Computed values

Formula, Symmetry, Method, Result
monoclinic La₂Zn₃In₂, "C2/m, monoclinic", DFT (r2SCAN), partial DOS of La 5d states at EF per eV and La atom 0.88; partial DOS of La 4f states at EF per eV and La atom 0.090; partial DOS of Zn 3d states at EF per eV and Zn atom 0.010; partial DOS of In 5s states at EF per eV and In atom 0.020; partial DOS of In 5p states at EF per eV and In atom 0.42
Ni2ZnSi2, P-3m1, DFT (r2SCAN), partial DOS of Ni 3d states at EF per eV and Ni atom 0.25; partial DOS of Zn 3d states at EF per eV and Zn atom 0.009; partial DOS of Si 3p states at EF per eV and Si atom 0.21
hexagonal La₃NiGa₃Ge₂, "P-62m, hexagonal", DFT (r2SCAN), partial DOS of Ge 4p states at EF per eV and Ge atom 0.21
tetragonal Mg₂HfFeRh₄, "P4/mmm, tetragonal", DFT (r2SCAN), partial DOS of Hf 5d states at EF per eV and Hf atom 0.26; partial DOS of Fe 3d states at EF per eV and Fe atom 0.19; partial DOS of Rh 4d states at EF per eV and Rh atom 0.12
monoclinic Y₆RuIn₃, "P2₁/m, monoclinic", DFT (r2SCAN), partial DOS of Y 4d states at EF per eV and Y atom 0.61; partial DOS of Ru 4d states at EF per eV and Ru atom 0.24; partial DOS of In 5s states at EF per eV and In atom 0.030; partial DOS of In 5p states at EF per eV and In atom 0.26
orthorhombic RhGa₂Al, "Cmcm, orthorhombic", DFT (r2SCAN), partial DOS of Rh 4d states at EF per eV and Rh atom 0.37; partial DOS of Ga 4s states at EF per eV and Ga atom 0.034; partial DOS of Ga 4p states at EF per eV and Ga atom 0.18; partial DOS of Al 3p states at EF per eV and Al atom 0.14
Sr2Pt5Au5, Pmmm, DFT (r2SCAN), partial DOS of Sr 4d states at EF per eV and Sr atom 0.091; partial DOS of Pt 5d states at EF per eV and Pt atom 0.57; partial DOS of Au 5d states at EF per eV and Au atom 0.12
BaPd3O4, Pm-3n, DFT (r2SCAN), partial DOS of Ba 5d states at EF per eV and Ba atom 0.004; partial DOS of Pd 4d states at EF per eV and Pd atom 0.30; partial DOS of O 2p states at EF per eV and O atom 0.060
LaRh3, R-3m, DFT (r2SCAN), partial DOS of La 5d states at EF per eV and La atom 0.32; partial DOS of La 4f states at EF per eV and La atom 0.056; partial DOS of Rh 4d states at EF per eV and Rh atom 1.07
Sc8Ru2Ag, Imm2, DFT (r2SCAN), partial DOS of Sc 3d states at EF per eV and Sc atom 0.80; partial DOS of Ru 4d states at EF per eV and Ru atom 0.23; partial DOS of Ag 4d states at EF per eV and Ag atom 0.045
MoSi2-type Hf₂Cu, -, DFT (r2SCAN), partial DOS of Hf 5d states at EF per eV and Hf atom 0.39; partial DOS of Cu 3d states at EF per eV and Cu atom 0.058
orthorhombic Co₅Al, "Cmmm, orthorhombic", DFT (r2SCAN), partial DOS of Co 3d states at EF per eV and Co atom 0.58; partial DOS of Al 3p states at EF per eV and Al atom 0.23
orthorhombic Ba₃Tl₄Sb₄, "Immm, orthorhombic", r2SCAN+rVV10, partial DOS of Ba 5d states at EF per eV and Ba atom 0.075; partial DOS of Tl 6s states at EF per eV and Tl atom 0.098; partial DOS of Tl 6p states at EF per eV and Tl atom 0.13; partial DOS of Sb 5s states at EF per eV and Sb atom 0.024; partial DOS of Sb 5p states at EF per eV and Sb atom 0.16
CaGaSi, P-6m2, DFT (r2SCAN), partial DOS of Ca 3d states at EF per eV and Ca atom 0.39; partial DOS of Ga 4s states at EF per eV and Ga atom 0.031; partial DOS of Ga 4p states at EF per eV and Ga atom 0.22; partial DOS of Si 3p states at EF per eV and Si atom 0.15
orthorhombic CuC₅O₂N₂H₃Br, "Pmc2₁, orthorhombic", r2SCAN+rVV10, partial DOS of Cu 3d states at EF per eV and Cu atom 0.94; partial DOS of C 2p states at EF per eV and C atom 0.006; partial DOS of O 2p states at EF per eV and O atom 0.072; partial DOS of N 2p states at EF per eV and N atom 0.065; partial DOS of H 1s states at EF per eV and H atom 0.002; partial DOS of Br 4p states at EF per eV and Br atom 0.28
ScNi6Ge6, P6/mmm, DFT (r2SCAN), partial DOS of Sc 3d states at EF per eV and Sc atom 0.52; partial DOS of Ni 3d states at EF per eV and Ni atom 0.37; partial DOS of Ge 4s states at EF per eV and Ge atom 0.020; partial DOS of Ge 4p states at EF per eV and Ge atom 0.16
hexagonal Ti₅AlSb₃, "P6₃/mcm, hexagonal", DFT (r2SCAN), partial DOS of Ti 3d states at EF per eV and Ti atom 0.91; partial DOS of Al 3p states at EF per eV and Al atom 0.11; partial DOS of Sb 5s states at EF per eV and Sb atom 0.009; partial DOS of Sb 5p states at EF per eV and Sb atom 0.078
monoclinic Pd₂Ag₅Au₄, "P2/m, monoclinic", DFT (r2SCAN), partial DOS of Pd 4d states at EF per eV and Pd atom 0.40; partial DOS of Ag 4d states at EF per eV and Ag atom 0.036; partial DOS of Au 5d states at EF per eV and Au atom 0.095
β-NbPt₃, -, DFT (r2SCAN), partial DOS of Nb 4d states at EF per eV and Nb atom 0.69; partial DOS of Pt 5d states at EF per eV and Pt atom 0.23
triclinic BaP₁₅, "P-1, triclinic", r2SCAN+rVV10, partial DOS of Ba 5d states at EF per eV and Ba atom 0.53; partial DOS of P 3p states at EF per eV and P atom 0.21
rhombohedral Zr₄CN₃, "R-3m, rhombohedral", DFT (r2SCAN), partial DOS of Zr 4d states at EF per eV and Zr atom 0.46; partial DOS of C 2p states at EF per eV and C atom 0.10; partial DOS of N 2p states at EF per eV and N atom 0.11
orthorhombic Ba₆IrAu₂, "Pnnm, orthorhombic", DFT (r2SCAN), partial DOS of Ba 5d states at EF per eV and Ba atom 0.51; partial DOS of Ir 5d states at EF per eV and Ir atom 0.093; partial DOS of Au 5d states at EF per eV and Au atom 0.013
orthorhombic CaRhGa₂, "Cmcm, orthorhombic", DFT (r2SCAN), partial DOS of Ca 3d states at EF per eV and Ca atom 0.30; partial DOS of Rh 4d states at EF per eV and Rh atom 0.48; partial DOS of Ga 4s states at EF per eV and Ga atom 0.051; partial DOS of Ga 4p states at EF per eV and Ga atom 0.45
monoclinic Ca₃Pa₂PuP₆, "C2/m, monoclinic", DFT (r2SCAN), partial DOS of Ca 3d states at EF per eV and Ca atom 0.27; partial DOS of Pa 6d states at EF per eV and Pa atom 0.41; partial DOS of Pa 5f states at EF per eV and Pa atom 1.57; partial DOS of Pu 6d states at EF per eV and Pu atom 0.56; partial DOS of Pu 5f states at EF per eV and Pu atom 0.91; partial DOS of P 3p states at EF per eV and P atom 0.039
monoclinic Ca₂MgTcO₆, "P2₁/c, monoclinic", DFT (r2SCAN), partial DOS of Ca 3d states at EF per eV and Ca atom 0.023; partial DOS of Tc 4d states at EF per eV and Tc atom 0.86; partial DOS of O 2p states at EF per eV and O atom 0.11
rhombohedral Sc₈CTe₄S₃, "R-3m, rhombohedral", DFT (r2SCAN), partial DOS of Sc 3d states at EF per eV and Sc atom 0.64; partial DOS of C 2p states at EF per eV and C atom 0.038; partial DOS of Te 5s states at EF per eV and Te atom 0.003; partial DOS of Te 5p states at EF per eV and Te atom 0.067; partial DOS of S 3p states at EF per eV and S atom 0.033
rhombohedral MgHf₃Co₄, "R-3m, rhombohedral", DFT (r2SCAN), partial DOS of Hf 5d states at EF per eV and Hf atom 0.37; partial DOS of Co 3d states at EF per eV and Co atom 0.18
hexagonal LaCuSi, "P-6m2, hexagonal", DFT (r2SCAN), partial DOS of La 5d states at EF per eV and La atom 0.89; partial DOS of La 4f states at EF per eV and La atom 0.056; partial DOS of Cu 3d states at EF per eV and Cu atom 0.067; partial DOS of Si 3p states at EF per eV and Si atom 0.24
La2Au3Ga4Al, P-4m2, DFT (r2SCAN), partial DOS of La 5d states at EF per eV and La atom 0.63; partial DOS of La 4f states at EF per eV and La atom 0.096; partial DOS of Au 5d states at EF per eV and Au atom 0.087; partial DOS of Ga 4s states at EF per eV and Ga atom 0.036; partial DOS of Ga 4p states at EF per eV and Ga atom 0.31; partial DOS of Al 3p states at EF per eV and Al atom 0.16
LaAg2Al4Si, P4/nmm, DFT (r2SCAN), partial DOS of La 5d states at EF per eV and La atom 0.32; partial DOS of La 4f states at EF per eV and La atom 0.11; partial DOS of Ag 4d states at EF per eV and Ag atom 0.038; partial DOS of Al 3p states at EF per eV and Al atom 0.17; partial DOS of Si 3p states at EF per eV and Si atom 0.19
MgPt2Al2, Pmmn, DFT (r2SCAN), partial DOS of Pt 5d states at EF per eV and Pt atom 0.31; partial DOS of Al 3p states at EF per eV and Al atom 0.47
rhombohedral FePd₄Ag₂, "R-3m, rhombohedral", DFT (r2SCAN), partial DOS of Fe 3d states at EF per eV and Fe atom 0.87; partial DOS of Pd 4d states at EF per eV and Pd atom 0.63; partial DOS of Ag 4d states at EF per eV and Ag atom 0.043